Calculations on YLi5F8 (space group I-4m2) with r²SCAN yield an average electron effective mass of 0.75 m₀.

Calculations on tetragonal Mo2AlRh (space group I4/mmm, #139) with HSE06 yield a calculated electronic band gap of 0.00 eV.

With HSE06, we obtain for rhombohedral CsSbSTe (space group R3m, #160) (remark: without LO-TO splitting) a highest phonon wavenumber at q = 0 (without LO–TO splitting) of 212 cm-1.

Calculations on chalcopyrite InGaSb2 with PBEsol yield a cell volume per atom of 31.4 A^3/atom.

With PBEsol, we obtain for tetragonal Y2NiAuC (space group P4/mmm, #123) (remark: without LO-TO splitting) a highest phonon wavenumber at q = 0 (without LO–TO splitting) of 795 cm-1.

With AM05, we obtain for Na2SnZrS4 (space group P2/m) a cell volume per atom of 21.7 A^3/atom.

Calculations on Rb2AcBiS4 (space group P2/m) with r²SCAN yield a d_min(Rb–first shell) of 3.332 angstrom and a d_max from Rb to its first coordination shell of 3.426 angstrom.

Calculations on rhombohedral Cd2Pb3S2Te3 (space group R3m, #160) with PET-OMAD-S+D3(BJ) (machine-learned potential) yield a formation energy per atom of -0.23 eV/atom.

With HSE06, we obtain for Sr2PbO4 (space group Pbam) a frequency of the highest optical mode at Γ in the computed cell of 553.2 cm-1.

With PBEsol, we obtain for triclinic Ga4Se3S5 (space group P1, #1) (+1.2% (001) biaxial strain) (remark: without LO-TO splitting) a highest phonon wavenumber at q = 0 (without LO–TO splitting) of 378 cm-1.

Calculations on trigonal Sn2As2STe4 (space group P-3m1, #164) with r2SCAN-L yield an average electron effective mass of 0.14 m₀.

With r2SCAN+D3(BJ), we obtain for BaSc2HfO6 (space group R3) a cell volume per atom of 13.2 A^3/atom.

With HSE12, we obtain for orthorhombic Au2In (space group Cmcm, #63) (remark: without LO-TO splitting) a highest phonon wavenumber at q = 0 (without LO–TO splitting) of 140 cm-1.

Calculations on orthorhombic GaAl3P2As2 (space group Amm2, #38) with PBEsol (remark: without LO-TO splitting) yield a highest phonon wavenumber at q = 0 (without LO–TO splitting) of 418 cm-1.

Calculations on trigonal Cd3Mg3S4Se2 (space group P3m1, #156) with PBEsol yield a cell volume per atom of 24.8 A^3/atom.

Calculations on hexagonal La2Pd2GeAs (space group P-6m2, #187) (4 GPa) with r²SCAN yield a frequency of the lowest Γ-point optical mode (negative values denote imaginary frequencies) of 40.39 cm-1.

Calculations on cubic AgZnGe (space group F-43m, #216) with PBEsol yield a cell volume per atom of 18.5 A^3/atom.

Calculations on tetragonal AlB2N2P (space group I-4m2, #119) with r²SCAN yield a stiffness matrix element C13 of 133.9 GPa, a stiffness matrix element C33 of 415.0 GPa, a stiffness matrix element C44 of 203.2 GPa, a Voigt-Reuss-Hill Poisson ratio ν_VRH of 0.186, a calculated Vickers hardness (empirical relation) of 26.54 GPa and a vL (polycrystal) of 11.96 km/s.

With HSE06, we obtain for R-phase BiFeO3 (-1% (10-10) biaxial strain) a calculated min. direct gap of 3.515 eV, a maximum site-projected spin moment of 4.059 μB, an energy relative to the unstrained structure of 1.067 meV atom⁻¹ and an average of the two in-plane principal stresses (tension taken as positive) of -1.342 GPa. In the lab, unstrained BiFeO3 (perovskite, R3c) shows an ordered moment of 3.7 μB (for Fe, neutron diffraction).

With mBJ, we obtain for Ca3SnS4 (space group P4/mmm) a mh* (harmonic average over directions) of 0.137 m₀.

Calculations on orthorhombic Ti2GaAl3 (space group Cmmm, #65) with MS-B86bl yield a DOS within ~0.2 eV of EF of 0.410 states/eV per atom.

Calculations on monoclinic Rb2GaScO4 (space group P2/m, #10) with HSE06 yield a B0 of 110 GPa.

Calculations on trigonal Co2InGe2 (space group P-3m1, #164) with HSEsol (remark: without LO-TO splitting) yield a highest phonon wavenumber at q = 0 (without LO–TO splitting) of 340 cm-1.

Calculations on Lu3ScS4F4 (space group I4mm) with SevenNet-0+D3(BJ) (machine-learned potential) yield a cell volume per atom of 14.7 A^3/atom.